Computed values

When the reaction O-AlMe2* + N2H4 → O-AlMe(NHNH2)* + CH4 (co-reactant's ligand exchange; following O-H* + AlMe3 → O-AlMe2* + CH4; the grafted Al is bonded to one O and one OH of the surface) on silanol-terminated SiO2(101) in the α-cristobalite structure, αOH = 4.9 OH/nm² (single silanols only) (1.63 nm² slab cell) is calculated with transition-state theory on ωB97M-V//r2SCAN+rVV10 (remark: r2SCAN+rVV10 missed its lab check on barriers), the log10(k/s⁻¹) from the adsorbed state at 100 °C is -1.0, the log10(k/s⁻¹) from the adsorbed state at 200 °C is 1.7, the log10(k/s⁻¹) from the adsorbed state at 300 °C is 3.5 and the log10(k/s⁻¹) from the adsorbed state at 400 °C is 4.7.
When the etch step (*Si)2(*SiH)Si(NH2) + HF(g) + H2O(g) → (*Si)2(*SiH)SiF + H2O(g) + NH3(g) (HF replacing NH2, with H2O as the proton's relay) on Si(100)-(2×1) fully covered by NH2–Si–Si–H dimers, all oriented the same way within the row (periodic slab with a lateral area of 1.18 nm²) is calculated with transition-state theory on HSE06-D3(BJ)//r2SCAN+rVV10 with a ωB97M-V cluster correction (remark: r2SCAN+rVV10 missed its lab check on barriers), the log10(k/s⁻¹) for barrier crossing from the adsorbed state at 25 °C is 2.8, the log10(k/s⁻¹) for barrier crossing from the adsorbed state at 250 °C is 7.0 and the log10(k/s⁻¹) for barrier crossing from the adsorbed state at 600 °C is 9.2.
When the reaction AsH3(g) → AsH2* + H* (dissociative adsorption; AsH2 goes to the In atom and H to the P atom) at two top atoms that surface each other across a trough (bare In and bare P) on clean InP(110) surface (periodic cell with a 1.47 nm² cross section) is calculated with transition-state theory on r2SCAN+rVV10 (remark: this method missed its lab check on barriers), the log10(k/s⁻¹) from the adsorbed state at 400 °C is 10.6, the log10(k/s⁻¹) from the adsorbed state at 550 °C is 10.9 and the log10(k/s⁻¹) from the adsorbed state at 700 °C is 11.1.
When the reaction Si2Cl6(g) + H* → SiCl3* + SiHCl3(g) (exchange with a surface group; the two bonds swap partners) at a surface Ge atom next to Si on hydrogen-terminated Si(001)-2×1 surface (periodic cell with a 2.36 nm² cross section) is calculated with transition-state theory on HSE06-D3(BJ)//r2SCAN+rVV10 (remark: not checked against measurements; a lower path may exist), the log10(k/s⁻¹) from the adsorbed state at 800 °C is 2.3 and the log10(k/s⁻¹) from the adsorbed state at 1000 °C is 4.0.
When the reaction BH3(g) → BH2* + H* (dissociative adsorption) at the two atoms of one dimer (bare Ge and bare Ge) on clean Ge(001)-2×1 (2.56 nm² cell) is calculated with transition-state theory on HSE06-D3(BJ)//r2SCAN+rVV10 (remark: r2SCAN+rVV10 missed its lab check on barriers), the log10(k/s⁻¹) from the adsorbed state at 300 °C is 12.0 and the log10(k/s⁻¹) from the adsorbed state at 400 °C is 12.2.
We ran transition-state theory on HSE06-D3(BJ)//r2SCAN+rVV10 on the reaction N-Hf(NH2)(NMe2)2* + NH3 → N-Hf(NH2)2(NMe2)* + HNMe2 (co-reactant's ligand exchange; following N-H* + Hf(NMe2)4 → N-Hf(NMe2)3* + HNMe2 and then N-Hf(NMe2)3* + NH3 → N-Hf(NH2)(NMe2)2* + HNMe2; the grafted Hf is bonded to one NH and one NH2 of the surface) on β-Si3N4(0001) with 6.0 NH2 and 6.0 NH per nm² (1.50 nm² cell) (remark: r2SCAN+rVV10 missed its lab check on barriers; the products lie above the transition state) and found that its log10(k/s⁻¹) from the adsorbed state at 300 °C is 7.2 and its log10(k/s⁻¹) from the adsorbed state at 400 °C is 8.0.
We ran transition-state theory on HSE06-D3(BJ)//r2SCAN+rVV10 on the reaction O-H* + TiCl4 → O-TiCl3* + HCl (first ligand exchange) on hydroxylated m-HfO2(-111) (2.3 terminal OH nm⁻², 2.3 bridging OH nm⁻²) (1.31 nm² slab cell) (remark: r2SCAN+rVV10 missed its lab check on barriers; a lower path may exist) and found that its log10(k/s⁻¹) from the adsorbed state at 100 °C is 7.9, its log10(k/s⁻¹) from the adsorbed state at 200 °C is 8.8, its log10(k/s⁻¹) from the adsorbed state at 300 °C is 9.3 and its log10(k/s⁻¹) from the adsorbed state at 400 °C is 9.7.